Simulation summary

InNi₂Sb (P2₁, #4), P = 3 GPa
functional: DFT-LDA
DOS within ~0.2 eV of EF: 0.437 states/eV per atom

CuRuIrNi (F-43m)
functional: PET-OMat-S (machine-learned potential)
remark: without LO-TO splitting
ω_max(Γ): 205 cm-1

Sb₂Se₂Te (R3̄m, #166), uniaxial [11̄00] strain of -1%
functional: PBE+D3(BJ)
min. optical phonon freq. at Γ (imag. as negative): 58.19 cm-1

rhombohedral BaTiO3 (R3m)
functional: GW (G₀W₀@LDA)
calculated energy band gap: 4.34 eV
experiment: BaTiO3 (P4mm): band gap = 3.25 eV